First-principles data

Task: estimate the r2SCAN+rVV10 result for hydroxylated MgO(111) with 3.3 of its 13.1 bridging OH groups per nm² replaced by F (0.92 nm² surface cell) (remark: from a provisional projection).
Answer: mean ICOHP of the intact back bonds to O before the modification (surface Mg bonded to 1 F of the added atoms) -1.42 eV and mean ICOHP of the intact back bonds to O after the modification (surface Mg bonded to 1 F of the added atoms) -1.42 eV

Q: What does rev-vdW-DF2//r2SCAN+rVV10 give for the etch step (*Si)2SiCl2 + Cl2(g) → (*Si)SiCl3 + *SiCl (Cl2 breaking the Si-Si back bond; once the site has reacted with 1 Cl2) on (111) surface of silicon with one Cl atop every top-layer Si atom (1.15 nm² surface cell) (remark: not checked against measurements; an adsorbed atom starts beneath the surface; includes the strain of a crowded layer)?
A: The adsorption energy before reaction (negative if bound) is -0.20 eV.